crystal  symmetry  method  result
NdCuGa3  I4mm  DFT-r2SCAN  unscreened plasma energy of free electrons 4.92 eV; least unscreened plasma energy over polarisations 4.21 eV; lowest plasmon 13.88 eV; sunlight absorbed by an opaque piece 38 %; daylight through a 10 nm film 17 %; width of hyperbolic range 0.00 eV
AuMgPd4  Cmmm, No. 65  DFT-r2SCAN  unscreened plasma energy of free electrons 5.11 eV; least unscreened plasma energy over polarisations 4.95 eV; plasmonic quality −ε1/ε2 at 633 nm 0.47; sunlight absorbed by an opaque piece 33 %; daylight through a 10 nm film 27 %; width of hyperbolic range 0.00 eV
AgLa2Pd  Amm2, No. 38  DFT-r2SCAN  unscreened plasma energy of free electrons 3.99 eV; least unscreened plasma energy over polarisations 3.71 eV; lowest plasmon 10.85 eV; plasmonic quality −ε1/ε2 at 633 nm 0.24; sunlight absorbed by an opaque piece 43 %; daylight through a 10 nm film 37 %
ZrNiCu4  F-43m  DFT-r2SCAN  unscreened plasma energy of free electrons 2.81 eV; lowest plasmon 9.37 eV; plasmonic quality −ε1/ε2 at 633 nm 0.27; sunlight absorbed by an opaque piece 39 %; daylight through a 10 nm film 22 %; mean interband ε2 from 800 to 2500 nm 44